According to GLLB-SC, SnHf3Se8 [P-4] has a hole mass (harmonic mean over directions) of 1.504 m_e.